Within GGA-PBEsol, In₅N₃As₂ (space group R3̄m) (remark: without LO-TO splitting) is found to have a top optical phonon of 410 cm-1.
Within PET-MAD-S 1.6 (machine-learned potential), Au6Sn3Bi (space group Cmc21) (remark: without LO-TO splitting) is found to have a top optical phonon of 154 cm-1.
SnAg₄Au₄ (space group I4/mmm) was studied in GGA-PBEsol (remark: without LO-TO splitting), where its top optical phonon equals 148 cm-1.
Within GGA-PBEsol, ordered La₂AsTe₀.₅S₀.₅ (space group Imma) (remark: without LO-TO splitting) is found to have a top optical phonon of 200 cm-1.
Within PET-OMat-S (machine-learned potential), Ca2BiAs (space group P4/mmm) (remark: without LO-TO splitting) is found to have a top optical phonon of 165 cm-1.
Within PET-OMat-S (machine-learned potential), Ru₂YGeSi (space group I4mm) (remark: without LO-TO splitting) is found to have a top optical phonon of 388 cm-1.
Within GGA-PBEsol, Ni₃Pd₃Ge₂Si (space group P6̄2m) (remark: without LO-TO splitting) is found to have a top optical phonon of 397 cm-1.
Within MACE-MPA-0 (machine-learned potential), RhNiCuGa (space group F-43m) (remark: without LO-TO splitting) is found to have a top optical phonon of 213 cm-1.